Computed values

reaction Rh(EtCp)(chd)* + O* → Rh(cyclo[C(CHCH3)CHCHCHCH])(chd)* + OH* on Rh(211), chd: 1,3-cyclohexadiene by optB88-vdW//rev-vdW-DF2 (remark: the same calculation in rev-vdW-DF2 missed its lab check) → ETS − EIS, with the reactants adsorbed separately as the initial state 2.43 eV